Simulation summary

Crystal & System & Functional & Remark & Result \\
\hline
gaseous Mo(N2) & name: (dinitrogen)molybdenum & ωB97M-V//ωB97X-D3(BJ) & - & Mo 5s character of the excess-electron orbital in the relaxed anion 96 %; RMS radius of the excess-electron orbital in the relaxed anion 2.8 Å \\
gaseous Mo(NtBu)H & name: (tert-butylimido)hydridomolybdenum & ωB97M-V//ωB97X-D3(BJ) & a ground state's spin is unsure & Mo 5s character of the excess-electron orbital in the relaxed anion 57 %; Mo 4d character of the excess-electron orbital in the relaxed anion 37 %; RMS radius of the excess-electron orbital in the relaxed anion 2.1 Å \\
gaseous Mo(C2H4)(CO) & name: carbonyl(ethylene)molybdenum & ωB97M-V//ωB97X-D3(BJ) & a ground state's spin is unsure & Mo 5s character of the excess-electron orbital in the relaxed anion 56 %; Mo 4d character of the excess-electron orbital in the relaxed anion 24 %; C 2p character of the excess-electron orbital in the relaxed anion 5 %; weight of the relaxed anion's excess-electron orbital outside the span of the occupied free-atom shells 11 %; RMS radius of the excess-electron orbital in the relaxed anion 2.4 Å \\
gaseous Mo(OEt) & name: ethoxomolybdenum & ωB97M-V//ωB97X-D3(BJ) & - & Mo 5s character of the excess-electron orbital in the relaxed anion 86 %; weight of the relaxed anion's excess-electron orbital outside the span of the occupied free-atom shells 10 %; RMS radius of the excess-electron orbital in the relaxed anion 2.8 Å \\
gaseous Mo(EtCp) & name: (ethylcyclopentadienyl)molybdenum & ωB97M-V//ωB97X-D3(BJ) & - & Mo 5s character of the excess-electron orbital in the relaxed anion 73 %; Mo 4d character of the excess-electron orbital in the relaxed anion 13 %; weight of the relaxed anion's excess-electron orbital outside the span of the occupied free-atom shells 9 %; RMS radius of the excess-electron orbital in the relaxed anion 2.4 Å \\
gaseous Mo(CO)3 & name: tricarbonylmolybdenum & ωB97M-V//ωB97X-D3(BJ) & - & Mo 5s character of the excess-electron orbital in the relaxed anion 49 %; C 2p character of the excess-electron orbital in the relaxed anion 9 %; Mo 4d character of the excess-electron orbital in the relaxed anion 9 %; C 2s character of the excess-electron orbital in the relaxed anion 8 %; weight of the relaxed anion's excess-electron orbital outside the span of the occupied free-atom shells 23 %; RMS radius of the excess-electron orbital in the relaxed anion 2.4 Å \\